Simulation summary

r2SCAN run on YCo2SnC (space group Cmcm) finished: Y 4d orbital occupancy per atom = 2.1, Co 3d orbital occupancy per atom = 7.9, occupied Co 3d band center relative to the Fermi level = -1.96 eV, Sn 5s orbital occupancy per atom = 1.4, occupied Sn 5s band center relative to the Fermi level = -8.20 eV, Sn 5p orbital occupancy per atom = 3.0
r2SCAN run on AgAsO2 (space group C2) finished: Ag 4d orbital occupancy per atom = 9.9, silver 4d band centre (filled states only, valence band top at zero) = -2.60 eV, As 4s orbital occupancy per atom = 1.2, arsenic 4s band centre (filled states only, valence band top at zero) = -8.70 eV, As 4p orbital occupancy per atom = 1.8, arsenic 4p band centre (filled states only, valence band top at zero) = -5.16 eV
r2SCAN run on Ca2Ir3PtSn4 intermetallic (space group P-4m2) finished: Sn 5p orbital occupancy per atom = 2.9, occupied Sn 5p band center relative to the Fermi level = -3.69 eV
r2SCAN run on ZnIn2Sn intermetallic (space group P4/mmm) finished: Zn 3d orbital occupancy per atom = 10, occupied Zn 3d band center relative to the Fermi level = -7.38 eV, In 5s orbital occupancy per atom = 1.3, occupied In 5s band center relative to the Fermi level = -4.86 eV, In 5p orbital occupancy per atom = 2.0, occupied In 5p band center relative to the Fermi level = -3.95 eV
r2SCAN run on barium samarium palladium oxide BaSm2PdO5 (space group P4/mbm) finished: O 2p orbital occupancy per atom = 5.0, oxygen 2p band centre (filled states only, valence band top at zero) = -2.44 eV
r2SCAN+rVV10 run on TiCuPSe5 (space group P-1) finished: Cu 3d orbital occupancy per atom = 9.7, copper 3d band centre (filled states only, valence band top at zero) = -2.53 eV, Ti 3d orbital occupancy per atom = 2.7, titanium 3d band centre (filled states only, valence band top at zero) = -2.68 eV, P 3p orbital occupancy per atom = 2.9, Se 4p orbital occupancy per atom = 4.4
r2SCAN run on rhodium platinum zinc silicide RhPtZn4Si2 (space group P-6m2) finished: Si 3p orbital occupancy per atom = 3.4, occupied Si 3p band center relative to the Fermi level = -4.54 eV
r2SCAN+U run on CuPdP2O7 (space group C2/c) finished: Cu 3d orbital occupancy per atom = 9.2, copper 3d band centre (filled states only, valence band top at zero) = -4.07 eV, Pd 4d orbital occupancy per atom = 8.6, palladium 4d band centre (filled states only, valence band top at zero) = -1.36 eV, P 3p orbital occupancy per atom = 1.1, phosphorus 3p band centre (filled states only, valence band top at zero) = -6.60 eV
r2SCAN run on BaAg2Ga5 intermetallic (space group Immm) finished: Ba 5p orbital occupancy per atom = 5.9, occupied Ba 5p band center relative to the Fermi level = -13.70 eV, Ag 4d orbital occupancy per atom = 9.7, occupied Ag 4d band center relative to the Fermi level = -5.48 eV, Ga 4s orbital occupancy per atom = 1.3, occupied Ga 4s band center relative to the Fermi level = -5.92 eV
r2SCAN+rVV10 run on Cs2Rb3Cl5 (space group C2/m) finished: Cs 5p orbital occupancy per atom = 6.0, cesium 5p band centre (filled states only, valence band top at zero) = -5.93 eV, Rb 4p orbital occupancy per atom = 6.0, rubidium 4p band centre (filled states only, valence band top at zero) = -8.52 eV, Cl 3p orbital occupancy per atom = 5.8, chlorine 3p band centre (filled states only, valence band top at zero) = -0.44 eV
r2SCAN+rVV10 run on aluminum tin selenide Al2Sn2Se5 (space group C2/m) finished: Al 3p orbital occupancy per atom = 1.6, Sn 5s orbital occupancy per atom = 1.9, tin 5s band centre (filled states only, valence band top at zero) = -6.14 eV, Sn 5p orbital occupancy per atom = 1.7, Se 4p orbital occupancy per atom = 4.6, selenium 4p band centre (filled states only, valence band top at zero) = -3.70 eV
r2SCAN run on ScLaO2S (space group P4mm) finished: O 2p orbital occupancy per atom = 4.9, oxygen 2p band centre (filled states only, valence band top at zero) = -2.46 eV, S 3p orbital occupancy per atom = 4.8, sulfur 3p band centre (filled states only, valence band top at zero) = -1.15 eV
r2SCAN+rVV10 run on TlV3O12Se2 (space group P6_3) finished: Tl 6s orbital occupancy per atom = 1.9, thallium 6s band centre (filled states only, valence band top at zero) = -2.31 eV, Tl 6p orbital occupancy per atom = 0.4, thallium 6p band centre (filled states only, valence band top at zero) = -2.96 eV, V 3d orbital occupancy per atom = 2.9, vanadium 3d band centre (filled states only, valence band top at zero) = -3.25 eV
r2SCAN run on ordered Pt2Ga0.5Al0.5 (space group Cmcm) finished: Pt 5d orbital occupancy per atom = 9.0, occupied Pt 5d band center relative to the Fermi level = -3.70 eV, Ga 4s orbital occupancy per atom = 1.2, occupied Ga 4s band center relative to the Fermi level = -7.65 eV, Ga 4p orbital occupancy per atom = 2.1, occupied Ga 4p band center relative to the Fermi level = -5.08 eV
r2SCAN run on CaBa2C6O6N6 (space group R-3) finished: N 2p orbital occupancy per atom = 3.9, nitrogen 2p band centre (filled states only, valence band top at zero) = -2.87 eV
r2SCAN run on Y2Fe3Al intermetallic (space group P6_3/mmc) finished: Y 4d orbital occupancy per atom = 2.3, occupied Y 4d band center relative to the Fermi level = -1.71 eV, Fe 3d orbital occupancy per atom = 6.7, occupied Fe 3d band center relative to the Fermi level = -2.16 eV, Al 3p orbital occupancy per atom = 2.6, occupied Al 3p band center relative to the Fermi level = -2.28 eV